Simulation summary

Sr2AgCu3Sb4 in P-4m2, neutral Cu vacancy (5-fold site), 30-atom cell by DFT-r2SCAN -> average DOS within approximately ±0.4 eV of the Fermi level 0.346 states/eV per atom
ordered InAs$_{0.4}$Sb$_{0.6}$ in #12, neutral Sb-site vacancy (site 1 of 2), relative to the pure elements, supercell of 30 atoms by MACE-MPA-0 (machine-learned potential) -> ΔE$_f$ 0.08 eV
Mg$_6$Zn$_2$SeS$_5$Te$_2$ in #42 by DFT-r2SCAN -> hole effective mass m$_h$* harmonically averaged over directions 0.628 m_e, excess enthalpy over a mechanical mixture of Pmm2 Mg$_3$ZnSe$_3$Te and Pmm2 Mg$_3$ZnS$_3$Te 5.093 meV atom⁻¹
Cd$_5$ZnS$_4$Se$_2$ in #1, Cl on the S site (site 1 of 4), 1/8 substitution by DFT-r2SCAN -> a 4.174 Å, lattice constant b 6.872 Å, c 11.10 Å, average bond length at the dopant site (4 nearest neighbors) 2.755 Å, relative change in volume per atom 2.533 %
Co$_3$CuAl$_2$ in #99, neutral Cu-site vacancy, 24 atoms per supercell by MS0 -> average DOS within approximately ±0.4 eV of the Fermi level 0.493 states/eV per atom, spin polarization ratio near the Fermi energy -25.69 %, total spin magnetic moment of the cell 16.57 Bohr magnetons, maximum site-projected spin moment 1.521 Bohr magnetons
CsHgBrI2 in P21/m, (010) surface, 13.4 Å film by DFT-r2SCAN -> average nearest-neighbour interatomic distance 2.881 Å, z$_{max}$ − z$_{min}$ of the slab's atomic positions 10.72 Å, minimum distance between any two atoms 2.578 Å
Cs$_4$RbCuO$_2$Se in #123, F on the O site, 1/8 substitution by r2SCAN+rVV10 -> maximum site-projected spin moment 0.014 Bohr magnetons
V$_3$Mo$_4$ in #148, Cr on the Mo site (next to 2 Mo and 6 V), 1/16 substitution by DFT-PBEsol -> average DOS within approximately ±0.4 eV of the Fermi level 0.736 states/eV per atom